| compound | system | method | remark | result |
|---|---|---|---|---|
| amorphous InGaO_x (In/Ga = 1/1) | In atom (bonded to 5 O and 1 H; to 6 O without the defect; 2.08 Å from the defect) at an O vacancy holding one H (charge -1; as H on metal; the missing O was bonded to 1 In and 2 Ga; nearest metals Ga at 1.9 Å, Ga at 2.1 Å, In at 2.2 Å, In at 3.5 Å and Ga at 3.7 Å) | DFT (r2SCAN) | such values missed their lab check, which had only other elements; a learned potential made the glass; metals trap two of the electrons, and in HSE06 such forms are almost never as stable as charge +1 | QCC C_Q for In-115 293 MHz; η_Q 0.18 |
| amorphous Si36O75H6 cell representing SiO2 with one OH per six silicon atoms | reaction Si-OH + NH3 → Si-NH2 + H2O of one molecule with one Si-OH bond, one site selected for low TS energy, d(Si–O) = 1.61 Å, ∠Si–O–H = 125°, attacked Si with 4 O neighbors, leaving O with 1 H and 1 Si | r2SCAN on r2SCAN+rVV10 geometries | barely checked against measurements; the glass is a bond-switching model; other bonds change too; probably about 0.2 eV too low, to judge by coupled cluster on molecules; includes the molecule's move from another atom, where it may react more easily | activation energy E_a from the lowest-energy pre-reaction state at the bond 1.24 eV |
| AlN(0001) slab with a mixed top termination of 75% Al–NH2 and 25% Al–NH3 | surface N atom (bonded to H and Al, and to C of the adsorbate; accepting 2 H bonds from N, donating an H bond to N; level with the adsorbate-free surface's top heavy atom) beside reacted CF2 (turned into CHF2 (with H from the slab, on N)), surface concentration Γ = 1.00 nm⁻² | r2SCAN+rVV10 | the slab has an unscreened polarization field; other products may be lower | length of the N–H bond 1.03 Å; length of the N–Al bond 1.88 Å; surface–adsorbate N–C bond length 1.36 Å; shortest H···acceptor distance among hydrogen bonds accepted from N 2.26 Å; H···A contact length of the donated hydrogen bond (A = N) 2.00 Å |
| gas-phase reaction MgBr2 + NH3 → MgBr(NH2) + HBr | - | PBE0-D3(BJ) | not checked against measurements | reaction enthalpy change, ΔH_rxn (298 K) 142.4 kJ mol⁻¹; reaction entropy ΔS_r (298 K, 1 bar) 15 J/(mol K) |